- monoclinic hafnium oxide (P2_1/c, no. 14), Nb_Hf-F_i pair, charge -2, spin 1, about C1 symmetry, nucleus: O with 2 Hf at 2.00 to 2.01 Å and 1 Nb at 2.09 Å, 2.09 Å from the atom with the most spin: r²SCAN on HSE06 geometries Voronoi atomic spin population ρ 0.066 electrons
- 3C-silicon carbide, Fe_Si, 3C polytype, charge +2, spin 1, about Td symmetry, nucleus: C with 4 Si at 1.87 to 1.90 Å, 3.62 Å from the atom with the most spin, mean of 12 alike: r²SCAN on HSE06 geometries (remark: may be spin-contaminated) Voronoi atomic spin population ρ 0.001 electrons
- HZO (HfZrO4) (Pc, no. 7), Y_Zr-Y_Zr pair, polar orthorhombic phase, Hf and Zr in alternate (001) planes, charge -1, spin 1/2, about C1 symmetry, nucleus: Hf with 7 O at 2.05 to 2.21 Å, 2.17 Å from the atom with the most spin: r²SCAN on HSE06 geometries (remark: this charge is never the stable one) Voronoi atomic spin population ρ -0.014 electrons